DFT results

r2SCAN+rVV10 predicts that Bi2TeSe (space group R-3m, no. 166) has a volume of 29.9 Å³/atom. r2SCAN predicts that BaSiC (space group P2, no. 3) has a volume of 26.3 Å³/atom. r2SCAN predicts that Zn(OH)2·H2O (space group P31c) has a volume of 11.0 Å³/atom. r2SCAN+rVV10 predicts that Ba2PtTe (space group Fm-3m, no. 225) has a volume of 32.5 Å³/atom. PBEsol gives CaHfZrN3 (space group C2/m, no. 12) a volume of 12.3 Å³/atom. r2SCAN gives Sr2PtIn2As3 (space group P-6m2) a volume of 26.8 Å³/atom. r2SCAN gives Y6Zr3W3N16 (space group Pm, no. 6) a volume of 15.1 Å³/atom. r2SCAN+U predicts that Li5Cu(PO4)2 (space group P21/m, no. 11) has a volume of 10.0 Å³/atom.